Simulation summary

Calculations on a C atom (in C4H10AlO; bonded to 3 H and C; one of 2 alike) of the adsorbed product of the step AlMe2(OiPr) → AlMe(OiPr)* + Me* on bare Pt(111) (coverage 0.94 per nm²) with PBEsol ΔSCF on r²SCAN+rVV10 geometries (remark: its lab check passed, but had no case like this; the program warned about the relaxation's electronic state; the product may have lower forms) yield a BE(C 1s) relative to the Fermi edge with single-line experimental calibration of 283.92 eV.
Calculations on an O dangling bond (backed by three Hf) with added H near the interface of amorphous HfO2 on monolayer MoS2 (1.5 Å into the amorphous HfO2 from interface 2) with HSE06+D3(BJ) (remark: one site in one model; a lower structure may be missing; not checked against measurements) yield a ΔE of passivation with a H2 molecular reference at EF = E_midgap(1L MoS2), negative = exothermic of -2.04 eV.
With r²SCAN with semicore states, we obtain for a Zn atom (bonded to 4 O at 1.94 to 2.05 Å) (the higher in coupling of 2 such) in amorphous In-Ga-Zn-O (In:Ga:Zn = 1:3:6) (no defects, quench #7) (remark: such values missed their lab check; a learned potential made the glass) a ⁶⁷Zn NQCC (C_Q) of 11.4 MHz.
Calculations on vacancy-assisted Ir migration in TiN (titanium nitride) [Fm-3m] (replacing titanium, with a titanium-site vacancy as its partner) with PBEsol on r²SCAN geometries (remark: not checked against measurements; activation energies built on it missed their lab check) yield an Em (3D) of 3.86 eV and a maximum saddle-point energy of the dopant-moving jumps, with the lowest dopant–vacancy pair as zero of 2.15 eV.
With r2SCAN, we obtain for Si-site B adjacent to Si-site Ga in 4H-SiC [P63mc] (4H polytype, charge 0, on the Si site with 4 C at 1.89 to 1.90 Å, atom: Ga with 4 C at 1.97 to 2.15 Å, part of the defect) a net Bader charge on Ga in the ground state of 1.22 e.
With r²SCAN+rVV10, we obtain for Ruddlesden-Popper Sr5Ti4O13 with 1 Sr replaced by La and 1 Ti replaced by Al per 2 formula units (lowest-energy configuration located, stress-free cell, space-group symmetry C2, ideal RP axes chosen with a ≤ b) (remark: this method missed its lab check; functionals disagree on whether it's polar; the cell is polar, so this may be a frozen ferroelectric's response) a soft phonon frequency for polarization along a of 46 cm^-1, a soft-mode frequency (E ∥ b) of 110 cm^-1, a wavenumber of the soft transverse optical phonon polarised along c of 183 cm^-1, a soft-mode dielectric strength normalised to the sum over all polar phonons (E ∥ a) of 0.11, a b-axis soft-mode contribution normalized to the b-axis ionic dielectric constant of 0.12 and a relative contribution of the soft mode to the lattice dielectric constant along c of 0.16.
With r²SCAN+rVV10, we obtain for the band of the O-H stretch of weakly hydrogen-bonded OH bonded to Si (the higher in wavenumber of 2 such; 2 modes per cell) at the reacting site before the step O-H* + SiMe3(OMe) → O-SiMe2(OMe)* + CH4 on α-cristobalite SiO2(101) with 4.9 single silanols per nm² (1.6 nm² cell) (remark: not checked against measurements) an IR band intensity per simulation cell (electric field along the surface normal) of 7.8 km/mol.
With r²SCAN on HSE06 geometries, we obtain for Zr-site Sc in monoclinic ZrO2 [P21/c] (charge +1, spin 1, about C1 symmetry, nucleus: Zr with 7 O at 2.06 to 2.25 Å, 2.19 Å from the atom with the most spin) (remark: a lower, rearranged state exists; the isotropic part is numerically unsure by about 3 MHz; the isotropic part lacks core polarization; in a test radical the isotropic part was over 25% off the all-electron value) an a_iso(⁹¹Zr) of 4.98 MHz.
Calculations on a (001) slab of Hf0.5Zr0.5O2 in the monoclinic P21/c phase between shorted Pt(110) capacitor plates (8 cation planes thick, ordered alloy, clamped to the polar phase's lattice, twofold axis a along the polar phase's long axis, fcc Pt strained to fit the film, abrupt single-domain model) with RPBE on r²SCAN+rVV10 geometries (remark: not checked against measurements; the electrode is strained by up to 5.7%; an electrode reconstructed) yield an out-of-plane E-field magnitude inside the film of 0.0 MV/cm.
Calculations on NO on fluorinated wurtzite ZnO(10-10) with 11.9 F/nm² (non-dissociative adsorption, θ = 0.75 nm⁻²) with RPBE-D3//r²SCAN+rVV10 (remark: not checked against measurements; the gap nearly closes, so it's sensitive to the cell and method; the surface is metastable, as it has a lower form) yield a binding energy to the surface (negative if bound) of -0.24 eV.
Calculations on HCOOH(ads) → HCOO(ads) + H(ads) on chd-precovered (1.3 nm⁻²) Ru(0001) (1.59 nm² cell, chd: 1,3-cyclohexadiene) with harmonic transition-state theory on rev-vdW-DF2 (remark: this method missed its lab check on clean surfaces' barriers; the search may have missed a lower arrangement of the layer; any barrier to entering the layer is left out) yield a base-10 logarithm of the reaction probability per incident gas molecule at 300 °C, if not blocked by the layer of 0.0.
With finite-field PBEsol, we obtain for those unreacted Si-H bonds that were held in place (6 per cell) around the step Si-H* + HfCp(NMe2)3 → Si-Hf(C5H5)(NMe2)2* + HNMe2 on Si(100)-(2×1), with one H on each dimer atom (1.2 nm² cell) (remark: not checked against measurements; each bond is taken as a local mode) a sum of the infrared intensities of their stretching vibrations before the step, for light polarized along the surface normal of 82 km/mol.
With binary-encounter-Bethe (BEB) theory on G0W0 levels//ωB97X-D3(BJ), we obtain for gaseous Zr(OMe)3 (name: trimethoxozirconium) (remark: not checked against measurements) a total ionisation cross section σ_ion for 8 eV electrons of 0.472 Å², a total ionisation cross section σ_ion for 10 eV electrons of 0.906 Å², a total ionisation cross section σ_ion for 12 eV electrons of 1.97 Å², a total ionisation cross section σ_ion for 15 eV electrons of 3.87 Å², a total ionisation cross section σ_ion for 20 eV electrons of 8.08 Å² and a total ionisation cross section σ_ion for 30 eV electrons of 13.9 Å².
Calculations on a C interstitial adjacent to a C interstitial in cubic diamond (C) (charge 0, C1 symmetry, local vibrational mode: the highest of 5 found about its light atoms) with RPBE at r²SCAN's lattice (remark: the defect has a further local mode, which wasn't calculated) yield a vibrational frequency in the harmonic approximation of 1963 cm^-1.
With r2SCAN, we obtain for Hf-site Ga adjacent to Hf-site W in ordered Hf0.5Zr0.5O2 [Pc] (polar orthorhombic phase, Hf and Zr in alternate (001) planes, charge +1, atom: W with 7 O at 1.84 to 2.23 Å, part of the defect) a net Bader charge on W in the ground state of 3.07 e.
Calculations on InP (F-43m) with F on 3.12% of the P sites (6.1×10²⁰ cm⁻³) (periodic array of neutral dopants, at the undoped r2SCAN+rVV10 lattice, second-lowest competing form, site symmetry 3m) with r2SCAN (remark: not checked against measurements) yield an energy relative to the preferred form with site symmetry mm2 of 0.33 eV, a mean F nearest-neighbour bond length of 2.547 Å, a minimum nearest-neighbor bond length d_min of F of 2.347 Å, a maximum F–ligand bond length of 3.148 Å and a displacement Δr of F relative to the host lattice site of 1.06 Å.
Calculations on Na on Ge's site in GeSi3 [P-4m2] (an ordered alloy) with DD-RSH-CAM (remark: this method missed its lab check) yield a (0/-) level's depth below the conduction band minimum of 0.20 eV.
With r²SCAN + Landauer transport, we obtain for grain-boundary Cu in bcc Mo (Σ5 (001) twist) (replacing Mo, 1.01 solute atoms per nm²) (remark: this method missed its lab check on pure metals' clean boundaries; may not be converged) a solute-induced increase in specific grain boundary resistance of 0.010 fΩ m², a RA of 1.12 fΩ m², a mean electron reflectivity of 58.2 % and a Landauer G/A of 0.5174 ×10¹⁵ S/m².
Calculations on Pb on W's site in free-standing monolayer 2H-WSe2 with rev-vdW-DF2 (remark: a lower bound, as the guest's own compounds aren't counted; not checked against measurements) yield an E^f(q = 0) at the W-rich limit, Pb chemical potential set by bulk fcc Pb of 5.15 eV and an E^f(q = 0) at the Se-rich limit, Pb chemical potential set by bulk fcc Pb of 3.67 eV.
With rev-vdW-DF2//r²SCAN+rVV10, we obtain for the HBr/anatase TiO2(001) adsorption system with a bare substrate (non-dissociative adsorption, θ = 0.78 nm⁻²) (remark: not checked against measurements; the real surface's reconstruction is left out; the surface is metastable, as it has a lower form; at best metastable, as a reacted form is lower in r2SCAN+rVV10; a bond of the surface opens) a binding energy to the surface (negative if bound) of -0.45 eV.
With LAK on r²SCAN geometries, we obtain for an O atom (bonded to 1 In and 2 Ga at 1.81 to 2.20 Å) in amorphous In-Ga-Zn-O (In:Ga:Zn = 2:3:1) (no defects, quench #4) (remark: such values missed their lab check; a learned potential made the glass) a C_Q(¹⁷O) of 5.19 MHz.
With HSE06, we obtain for In-site Re in ordered In0.25Al0.75As [P-43m] (ordered alloy, chemical potentials referenced to the elemental phases) (remark: a hybrid suits this metal reservoir poorly; not checked against measurements) a defect formation energy at mid-gap of 3.36 eV, a most stable charge state with the Fermi level at midgap of 0.00 e, an E_f(q = +2, EF = E_VBM) of 2.50 eV, an E_f(q = +1, EF = E_VBM) of 2.67 eV, an E_f(q = 0, EF = E_VBM) of 3.36 eV and an E_f(q = -1, EF = E_VBM) of 5.13 eV.
Calculations on the first transition state in the aqueous oxidation of the Si-C bond of Si(OH)F2-CH3 (a cluster model of a low-k organosilicate) by peracetic acid (3 further explicit waters, etchant at 1 mol/L, multistep oxidation; at this point: 2 Si-O bonds form and 3 H transfers) with B3LYP-D4/C-PCM yield a length of the Si–C bond to the leaving group of 1.877 Å and an absolute value of the imaginary frequency of 392 cm^-1.
With r²SCAN + transition-state theory, we obtain for a-In-Ga-Zn-O (In:Ga:Zn = 1:3:2) containing an H_i defect (structure 8, 168 atoms per cell) (remark: a learned potential made the glass; not checked against measurements) a proton-to-deuteron diffusion coefficient ratio at 100 °C of 2.7.
With HISS, we obtain for the •Si≡O3 defect near the interface of SiO2 on Si-strained Si0.75Ge0.25(001) (3.6 Å into the amorphous SiO2 from interface 2, total charge +1, reaction: Si-H → bare Si + H on a nearby anion) (remark: one path at one site in one model; a carrier stays in the bands, so the reacting atoms have another charge; the same calculation in HSE06 missed its lab check) a forward barrier height of 4.08 eV, a reverse barrier of 1.33 eV and a total-energy change from initial to final state of 2.75 eV.
Calculations on the C54-TiSi2(111) surface step SiH2Cl2(a) → SiHCl2(a) + H(a) (Si-terminated, 3.7 N(CH3)2/nm² preadsorbed) (surface cell area 1.36 nm²) with harmonic transition-state theory on optB88-vdW//rev-vdW-DF2 (remark: the same calculation in rev-vdW-DF2 missed its lab check on clean surfaces' barriers; the layer rearranges into a higher form than its reference, and a lower one may exist; any barrier to entering the layer is left out) yield a base-10 logarithm of the reaction probability per incident gas molecule at 300 °C, if not blocked by the layer of -4.0.
With HSE06, we obtain for V_O + 2 F near the a-HfO2/a-SiO2 interface (depth in a-HfO2 = 2.0 Å, relative to interface 1) (remark: one site in one model; this method missed its lab check) an isotropic 17O hyperfine parameter at the most spin-polarized atom in charge state +1 of -84.1 MHz.
Calculations on the gas-phase ion-pair formation e⁻ + MgCl(NEt2) → MgCl⁻ + NEt2⁺ (rearranged) + e⁻ with CCSD(T)//ωB97X-D3(BJ) (remark: not checked against measurements) yield a reaction threshold energy from thermochemistry at 0 K of 6.66 eV.
With ωB97M-V/SMD//B3LYP-D4 with no outer waters, we obtain for the aqueous conversion of [Y(C6H4O2)(OH)(H2O)5] (dodecahedral, singlet, ligand bound by 2 phenolic O) to [Y(C6H4O2)(OH)(H2O)4] (pentagonal bipyramidal, singlet, ligand bound by 2 phenolic O) (balanced by liquid water; ligand, in any protonation state: catecholate) (remark: not checked against measurements) a ΔG⦵ at 25 °C of -15.6 kJ mol⁻¹.
With ωB97X-D3(BJ), we obtain for gaseous TeMe(NiPr2)⁺ (doublet, cation of: (diisopropylamido)(methyl)tellurium) (remark: the ion is at best metastable) a Te–C interatomic distance (central atom to ligand) of 2.100 Å, a Te–N separation of 1.954 Å and an angle subtended at Te by C and N of 100 degrees.
Calculations on a V_O defect in the vicinity of the interface between Al2O3 and the As-terminated (001) surface of In0.5Ga0.5As (2.1 Å into the amorphous Al2O3 from interface 2, the lower As-terminated (001) face of In0.5Ga0.5As against Al2O3, at a site bonded to 3 Al) with HSE06 (remark: one site in one model) yield an integrated spin density in charge state 0 of 0.00 Bohr magnetons and a d_min(Al–Al) across the vacancy, q = 0 of 2.65 Å.
With harmonic transition-state theory on RPBE//rev-vdW-DF2, we obtain for the reaction SiH3CH3* → CH3* + SiH3* on Si-terminated tetragonal MoSi2(112) precovered with 6.5 CH3 per nm² (surface cell area 1.24 nm²) (remark: the surface itself rearranges; the layer rearranges into a lower form than its reference; the layer has a lower arrangement that the search missed; the barrier may be far too high, as the path may not begin at the reactant's lowest pose; counts from the reactant's rearranged layer; the top may be too high, as its layer is in a higher form than the reactant's; may include a further rebuilding of the surface; the reactant is unbound in this method, so this means little) a log10 of the forward rate coefficient in s⁻¹ at 200 °C of -31.6, a log10 of the forward rate coefficient in s⁻¹ at 300 °C of -24.2 and a log10 of the forward rate coefficient in s⁻¹ at 400 °C of -19.1.